Simulation summary

Q: What does HSE06 ΔSCF give for an Al atom (bonded to 5 O at 1.76 to 1.90 Å; 4.4 Å from the defect's centre; 0.3 Å into the amorphous Al2O3 from the interface) at interstitial H (charge +1; 1.6 Å into the amorphous Al2O3 from the interface) in a stack of amorphous ZrO2 on an amorphous Al2O3 substrate (remark: atoms' shifts narrowly missed their lab check; one small model of the interface; the frozen core made Al's shifts 12% off in test molecules)?
A: The ΔEB(Al 2p) referenced to the average line position inside the a-Al2O3 layer without the defect is -0.48 eV.

Task: estimate the B2GP-PLYP-D3(BJ)//ωB97X-D3(BJ) result for the gas-phase reaction e + SiFBrI → SiBrI + F⁺ + 2e (remark: not checked against measurements).
Answer: Eth (thermochemical, 0 K) 22.05 eV

Q: What does r2SCAN+rVV10 give for a free-standing (010) slab of monoclinic (P21/c) ZrO2 with 6 cation layers (HF adsorbed on both faces, 2 per 27 Å² on each) (remark: not checked against measurements; sensitive to the arrangement of H; the k-mesh can miss a band edge)?
A: The VBM depth below the mean vacuum level of the two faces is 7.69 eV, the electron affinity averaged over both surfaces is 3.38 eV and the calculated band gap (counting any surface states) is 4.31 eV.

Task: estimate the LAK result for F_O in the W(110)/a-Al2O3/W(110) stack (N = 8.8×10¹³ cm⁻², 1.9 Å from the electrode's outermost plane at interface 1, site with 1 Al and 3 W bonds) (remark: one site in one model; unstable Bader basins).
Answer: change in the electrode's Bader electron count caused by the defect 0.37 and Bader partial charge of F -0.88 e

Task: estimate the r2SCAN on HSE06 geometries result for an oxygen vacancy in monoclinic HfZrO4 (space group Pc, no. 7) (polar orthorhombic phase, Hf and Zr in alternate (001) planes, charge +1, spin 1/2, on the O site with 1 Hf and 2 Zr at a mean 2.11 Å, about C1 symmetry, nucleus: Zr with 6 O at 2.10 to 2.22 Å, with the most spin) (remark: the isotropic part is numerically unsure by about 3 MHz; the isotropic part lacks core polarization; in a test radical the isotropic part was over 25% off the all-electron value).
Answer: ⁹¹Zr isotropic hyperfine coupling constant -115 MHz

Q: What does PBE0-D3(BJ)//ωB97X-D3(BJ) give for the reactant complex of the gas-phase reaction Mo(MeCp)(CO)(NO) + Si(OH)2(OSiH3)2 → MoH(OSi(OH)(OSiH3)2)(MeCp)(CO)(NO) (singlet; second reactant: a molecular model of a geminal silanol; surface modeled: silica) (remark: not checked against measurements)?
A: The enthalpy relative to the separated reactants at 298 K is -172.5 kJ mol⁻¹.

Q: What does r2SCAN molecular dynamics give for one impact of a neutral 25 eV He atom on bare W(100) (incident along the normal, on a line that passes 0.35 Å from W 1.5 Å below the top and 1.87 Å from W 3.1 Å below the top, slab at 0 K, depths below the host's highest atom, negative above it) (remark: one trajectory, not a mean)?
A: The change in potential energy ΔU at t = 11.1 fs is 21.66 eV, the change in potential energy ΔU at t = 13.3 fs is 6.50 eV, the change in potential energy ΔU at t = 18.5 fs is 4.00 eV, the change in potential energy ΔU at t = 22.6 fs is 0.79 eV, the change in potential energy ΔU at t = 26.5 fs is 0.49 eV and the change in potential energy ΔU at t = 30.5 fs is 0.59 eV.

Q: What does ωB97M-V/SMD//B3LYP-D4 with 12 explicit outer waters and a learned potential's vibrations give for the aqueous conversion of [Fe(OH)3(H2O)3] (octahedral, sextet) to [Fe(OH)3(H2O)2] (trigonal bipyramidal, sextet) (stoichiometry completed with H₂O(l)) (remark: not checked against measurements; unsure by about 10 kJ/mol)?
A: The standard Gibbs energy change (ΔG°, 25 °C) is 0.0 kJ mol⁻¹.

Task: estimate the B2GP-PLYP-D3(BJ)//ωB97X-D3(BJ) result for the gas-phase ion-pair formation e⁻ + allyl → CH2=C=CH2⁺ + H⁻ + e⁻ (parent molecule: allyl radical) (remark: not checked against measurements).
Answer: Eth (thermochemical, 0 K) 11.37 eV

Q: What does r2SCAN with a full core hole give for an O atom (of a hydroxyl; neighbours Ga at 1.89 Å (which has 4 O), Zn at 2.01 Å (5 O); H at 0.971 Å; 0.97 Å from the defect) at interstitial H (charge +1; as a hydroxyl; nearest metals Zn at 2.2 Å, Ga at 2.4 Å, In at 2.7 Å, Ga at 2.8 Å and In at 2.9 Å) in amorphous InGaZnO4 (1 eV broadening, energy scale calibrated to ZnO's measured peak) (remark: such values missed their lab check; a learned potential made the glass)?
A: The E_onset (O K-edge, σ = 0.25 Mb) is 533.55 eV, the O K-edge absorption centroid position in the 528–548 eV window is 539.40 eV, the E_peak (O K-edge XAS, peak 1 of 3) is 536.6 eV, the absorption peak position E_peak at the O K edge (peak 2 of 3) is 538.7 eV and the photon energy at the 3rd of 3 O K-edge absorption maxima is 543.8 eV.

Task: estimate the r2SCAN+rVV10//PBE0-D3(BJ) result for the gas-phase reaction Al(Me-amd)I2 → Al(CH3NC(CH3)NCH2)I2 + H (Me-amd: N,N'-dimethylacetamidinate) (remark: not checked against measurements).
Answer: molar enthalpy of reaction at 298 K 348.7 kJ mol⁻¹

Q: What does RPBE on r2SCAN geometries give for one impact of a neutral 5 eV Cl atom on bare Cu(111) slab (0° off normal, aimed 0.1 Å from the uppermost Cu, initial line of flight 0.10 Å from top Cu and 1.36 Å from Cu at depth 2.1 Å, T_sub = 0 K, at the time step with the largest force on the projectile) (remark: not checked against measurements; one trajectory, not a mean)?
A: The potential energy change ΔE_pot from the resting slab and far-off projectile is 3.48 eV.

Q: What does r2SCAN+SOC give for tetragonal PdTl2 (space group I4/mcm, no. 140) (r2SCAN-optimized geometry)?
A: The mean Fermi velocity vF is 7.18 ×10⁵ m/s.

Task: estimate the vdW-DF2 result for RuCp2 adsorbate on the bare Al(111) surface (adsorbed as the whole molecule, 0.91 per square nanometre) (remark: the same calculation in r2SCAN+rVV10 missed its lab check).
Answer: binding energy to the surface (negative if bound) -0.44 eV

Q: What does HISS give for an N dangling bond (back-bonded to two Si) near the SiO2/Si3N4 interface (6.0 angstroms inside the Si3N4 (amorphous) from interface 2) (remark: one site in one model; the glass itself may hold the carrier; the same calculation in HSE06 missed its lab check)?
A: The E(+1/0) − EV, with EV of amorphous Si3N4 is 0.50 eV.

Task: estimate the rev-vdW-DF2 result for the elementary step Co(CH3)Cl* → CoCl* + CH3* on CoAl(110) with mixed Al/Co termination (remark: this method missed its lab check).
Answer: activation energy (Ea) relative to the adsorbed reactant state 0.13 eV

Task: estimate the r2SCAN+rVV10//rev-vdW-DF2 result for the surface reaction SiI2N(CH3)2(a) → SiIN(CH3)2(a) + I(a) on the Si termination of TiSi(210) (unit cell axes b < c < a) (remark: not checked against measurements).
Answer: ΔE_rxn (species adsorbed separately) -0.24 eV

Q: What does r2SCAN molecular dynamics give for the recoil ejection of Cl from the surface of (100) silicon substrate, originally bare with buckled dimers in a p(2×2) pattern, that has taken up 5.1 × 10¹⁴ Cl atoms cm⁻² (outermost Cl atom with 1 Cl-Si bond to the surface, 5.105 eV recoil along the outward surface normal, 1.18 nm² cell, 0 K, single trajectory)?
A: The net upward shift of the chlorine atom 10.13 fs into the trajectory is 0.51 Å, the net upward shift of the chlorine atom 22.49 fs into the trajectory is 1.04 Å, the net upward shift of the chlorine atom 37.92 fs into the trajectory is 1.57 Å, the net upward shift of the chlorine atom 58.24 fs into the trajectory is 2.08 Å, the net upward shift of the chlorine atom 82.09 fs into the trajectory is 2.54 Å and the net upward shift of the chlorine atom 113.89 fs into the trajectory is 3.04 Å.

Q: What does RPBE//rev-vdW-DF2 give for the elementary step HCOOH* + F* ⟶ HCOO* + HF* on F-precovered Mo(110) at 7.1 F per nm² (1.12 nm² of surface per periodic cell) (remark: not checked against measurements; the layer rearranges into a higher form than its reference, and a lower one may exist; an adsorbed state may be short-lived)?
A: The ΔE_rxn (species adsorbed separately) is 0.23 eV.

Q: What does scalar-relativistic r2SCAN give for the H + Li system (two neutral atoms in free space) (lowest state found, positive when the dipole vector (− to +) points toward Li)?
A: The dipole moment μ at an interatomic distance of 0.6 Å is 5.05 D, the dipole moment μ at an interatomic distance of 0.7 Å is 4.91 D, the dipole moment μ at an interatomic distance of 0.8 Å is 4.84 D, the dipole moment μ at an interatomic distance of 0.9 Å is 4.85 D, the dipole moment μ at an interatomic distance of 1 Å is 4.91 D and the dipole moment μ at an interatomic distance of 1.1 Å is 5.01 D.

Task: estimate the r2SCAN+SOC + Boltzmann transport with a constant mean free path result for LiZrSe2 (space group P-3m1) (r2SCAN structure) (remark: not checked against measurements; the lattice has imaginary phonons at 295 K in one or more functionals).
Answer: transverse Lorentz-force magnetoresistance Δρ/ρ (mean over three axes, B × MFP = 100 T nm) 0.34 %, transverse Lorentz-force magnetoresistance Δρ/ρ (mean over three axes, B × MFP = 1000 T nm) 18 %, longitudinal orbital magnetoresistance Δρ/ρ at Bℓ = 100 T nm, averaged over three axes 0.12 % and longitudinal orbital magnetoresistance Δρ/ρ at Bℓ = 1000 T nm, averaged over three axes 8.7 %

Q: What does ωB97M(2) with measured sublimation enthalpies give for the reaction Rh(CH2CHCH2)3(g) + 6 chd(g) → Rh(s) + 6 C6H6(g) + 3 CH3CHCH2(g) + 9/2 H2(g) (chd: 1,3-cyclohexadiene) (remark: the same calculation in ωB97M-V missed its lab check)?
A: The reaction enthalpy at 298 K is -3.27 eV.

Q: What does HSE06 ΔSCF on r2SCAN geometries give for a substitutional arsenic impurity at the indium site in InP (charge +2, atom: P with 1 As at 2.37 Å and 3 In at 2.65 Å, 2.4 Å from the defect) (remark: such values missed their lab check, which had only other elements; one k-point can split like atoms by about 0.3 eV)?
A: The binding-energy shift of the P 2p photoemission peak from its position in the defect-free material is 1.31 eV.

Task: estimate the ωB97M-V//ωB97X-D3(BJ) result for Fe(CO)⁻ formation by electron attachment to gas-phase FeBr(CO) with loss of a neutral bromine atom (remark: not checked against measurements; spin-contaminated).
Answer: Eth (thermochemical, 0 K) 3.39 eV

Q: What does r2SCAN+rVV10 on rescaled rev-vdW-DF2 geometries give for the NbSi2(10-12) slab with one P atom substituted at the Nb site 0.7 Å below its Si-terminated surface (structural relaxation displaces phosphorus from the site) (remark: the same calculation in rev-vdW-DF2 missed its lab check on pure metals)?
A: The formation energy of substitutional P at the Nb site relative to PH3(g) − 3/2 H2(g) and Nb(s) is 1.73 eV.

Q: What does r2SCAN+rVV10 give for Gd-doped tetragonal (P42/nmc) Hf0.5Zr0.5O2 with Gd on 6.25% of cation sites and compensating vacancies on 1.56% of O sites (εxx = εyy = -1% referred to the polar phase's (111) plane, this phase's own lowest-energy orientation, one SQS realization, Hf15Zr15Gd2O63)?
A: The effective coordination number (ECN) of Gd is 7.9, the d_mean(Gd), bond length is 2.352 Å, the effective coordination number (ECN) of Hf is 6.5, the d_mean(Hf), bond length is 2.124 Å, the effective coordination number (ECN) of Zr is 6.8 and the d_mean(Zr), bond length is 2.157 Å.

Task: estimate the r2SCAN+rVV10 result for the reaction [C6H6N]* + Ru(C6H6)(chd) → [C6H6N]Ru(C6H6)* + chd (Ru(C6H6)(chd) = (benzene)(1,3-cyclohexadiene)ruthenium) at a full inhibitor layer of aniline (bound by aniline → C6H6N* + ½ H2; 4.5 per nm²), less one molecule per cell, on bare TiN(100) surface (cell footprint 1.78 nm²) (remark: an unconfirmed saddle; its electronic state is in doubt).
Answer: reacting Ru-N distance at the transition state 2.21 Å, shortest reacting Ru–C distance at the TS (of 4) 2.13 Å and rTS(Ru–C), longest of 4 reacting contacts 2.83 Å

Task: estimate the ωB97M-V/SMD//B3LYP-D4 with no outer waters and a literature proton hydration energy result for the aqueous equilibrium [MoO2(H2PO4)2(H2O)2] ⇌ [MoO2(H2PO4)2(OH)(H2O)]⁻ + H⁺ (ligand, in any protonation state: phosphate) (remark: this method missed its lab check; the method's mean absolute error on like measurements is 4.1 log units).
Answer: pKa value at 25 °C -5.9 and ΔG°_rxn(25 °C) -33.4 kJ mol⁻¹

Task: estimate the r2SCAN+rVV10 result for Cu_6/α-MoO3(010) (clean surface) (most stable cluster geometry obtained, surface reaction not included) (remark: this method missed its lab check; may include a change of the surface itself; the program warned about an electronic state).
Answer: binding energy per atom relative to isolated adatoms (positive = bound) 0.11 eV

Task: estimate the ωB97M-V//r2SCAN+rVV10 result for AlMe2Cl adsorbed on fluorinated anatase TiO2(001), with 4.7 terminal F per nm² (adsorbed as the whole molecule, 0.78 per square nanometre) (remark: not checked against measurements; the real surface's reconstruction is left out).
Answer: adsorption energy with respect to 1/2 (AlMe2Cl)2(g) -0.88 eV

Task: estimate the r2SCAN meta-GGA result for an In atom (bonded to 5 O; to 6 O without the defect; 3.74 Å from the defect) at interstitial H (charge -1; as a hydroxyl; nearest metals In at 2.6 Å, In at 2.7 Å, In at 2.7 Å, In at 2.8 Å and In at 2.9 Å) in In2O3 in the amorphous phase (remark: not checked against measurements; a learned potential made the glass; it may ionize in a larger cell; metals trap two of the electrons, and in HSE06 such forms are almost never as stable as charge +1; without the cell's charged background, about 0.2 eV higher per unit of positive charge; with the core hole its sign may differ).
Answer: In 1s XPS binding energy shift (initial-state approximation) referenced to the mean of all In sites in the defect-free film 0.24 eV and initial-state indium 1s core-electron binding energy minus that of the same atom without the defect 0.13 eV

Q: What does r2SCAN meta-GGA give for interstitial N2 in a-InGaZnO with In:Ga:Zn = 2:2:1 (void-adjacent site where it sits as molecular N2 in charge state 0, one N bonded to In at 2.61 Å and the other to no metal, EF at the CBM, relative to N2 gas) (remark: a learned potential made the glass; not checked against measurements; without dispersion; one site in one model)?
A: The formation energy in charge state 0 is 1.45 eV.